{"formula": "Hf3ZnO", "sg": "Cmcm", "xc": "r2SCAN", "volume per atom [Å3/atom]": 16.2}
{"formula": "Zn4SbP3Br4", "sg": "Cm, #8", "xc": "rev-vdW-DF2", "volume per atom [Å3/atom]": 25.8}
{"formula": "Mg2Hg3Te5", "sg": "I-4m2, #119", "xc": "PBEsol", "volume per atom [Å3/atom]": 34.1}
{"formula": "CoPd2PtTe6", "sg": "R-3, #148", "case": "at a pressure of 2 GPa", "xc": "r2SCAN", "volume per atom [Å3/atom]": 22.7}